Calculated properties

- cubic CaZrF6 (Fm-3m), (110) surface, 12.0 Å film: OFR2 valence band maximum below the vacuum level 8.57 eV
- Hg4TeSO8 (P2), sheet, 1 layer: r2SCAN+D3(BJ) valence band maximum below the vacuum level 7.26 eV